## Cu2Te in C2/m
r²SCAN+rVV10 results
average volume per atom: 19 A^3/atom

## RbIn5S8 in C2/m, substitutional magnesium impurity at the indium site (MgIn), 2d site at (0, 0.5, 0.5), at the chemical potential limit giving the lowest defect formation energy
r²SCAN with HSE06 band edges results
defect formation energy ΔHD,q (q = +1, EF = EV): 0.82 eV
defect formation energy ΔHD,q (q = -1, EF = EV): 1.74 eV

## CoTi2S4 in C2/m, (201) face, top layer S, then Ti, S and Co
r2SCAN results
local magnetic moment of the topmost Co atoms: 1.76 Bohr magnetons

## zinc blende GaAs in F-43m, zinc–arsenic complex (ZnGa–AsGa)
r2SCAN results
energy of the lowest-lying structure found with net charge +1 and pair distance 5.67 Å, referenced to the closest pair: 0.16 eV

## AgMg2InSe4 in Cm, Tb on Ag's site
r²SCAN+rVV10 with HSE06 band edges results
remark: further charges may be stable
N_unpaired (excluding 4f, q = +2): 0.00
N_unpaired (excluding 4f, q = +1): 1

## Ag2Ti2P2S11 in Pnma, (101) surface, ending in 2 S over AgS
r²SCAN+rVV10 results
Δz of surface S (positive away from the slab center): 0.02 Å

## K3ErSi3O8(OH)2 in Pnma, erbium on the potassium site (ErK), 4c position, (x, y, z) = (0.13, 0.25, 0.08), growth chemical potentials minimizing the defect's E_form
r²SCAN with HSE06 band edges results
remark: further charges may be stable
defect formation energy ΔHD,q (q = +2, EF = EV): -3.47 eV
defect formation energy ΔHD,q (q = +1, EF = EV): 1.78 eV
defect formation energy ΔHD,q (q = 0, EF = EV): 7.96 eV

## LaMg2 in P6_3/mmc, (10-11) face, top layer 2 Mg, then Mg
r2SCAN results
work function: 3.5 eV

## Li2GeO3 in Cmc2_1, (110) face, top layer LiO, then LiGeO
r2SCAN results
surface formation energy: 1.0 J m⁻²

## NbxCr1−xB2 (x = 0.25) in P6/mmm, random alloy
r2SCAN results
mixing energy: 24.2 meV per atom
regular-solution coefficient of the mixing energy: 0.388 eV per shared site
crystal density: 5.61 g/cc
(V − V_Vegard)/V_Vegard: 1.4 %

## La3As2 in R-3m
r²SCAN+rVV10 results
strain ε of the layer when freed from the bulk: -0.5 %
d_interlayer (bulk): 10.26 Å
distance of closest approach between atoms of different layers: 4.11 Å

## SrCl2, Cl migration by the vacancy mechanism, fluorite-type, charge +1
RPA+ on r²SCAN's orbitals results
migration energy for a single jump over the shortest distance (3.50 Å): 0.22 eV

## BaYCuSe3 in Cmcm, yttrium on the copper site (YCu), at the chemical potential limit most favorable to the defect
r²SCAN+rVV10 with HSE06 band edges results
remark: further charges may be stable
defect formation energy ΔHD,q (q = +2, EF = EV): 0.84 eV
defect formation energy ΔHD,q (q = +1, EF = EV): 2.47 eV
defect formation energy ΔHD,q (q = 0, EF = EV): 4.21 eV

## Ca2Ge7O16 in P-4b2, self-trapped electron
r2SCAN results
remark: no self-trapped carrier was found
energy gain upon self-trapping: 0.00 eV

## Ge4Se9 in Pca21, I on Se's site, site 4a at 0.15 0.3 0.09
HSE06 results
zero-phonon line for hole capture in charge state 0: 1.36 eV
reorganization energy for hole capture by the q = 0 defect: 0.71 eV
mean phonon energy of the q → q + 1 hole-capture transition with q = 0: 15 meV
Huang–Rhys factor (lower bound) for hole capture in the 0 charge state: 47.1
classical nonradiative hole-trapping barrier (defect charge 0 before capture): 0.15 eV
emission peak energy for radiative hole capture in charge state 0: 0.65 eV

## monoclinic ZrO2 in P21/c, Ge on Zr's site next to Mg on Zr's site
r2SCAN results
transition level ε(-2/-4) measured from the VBM: 3.33 eV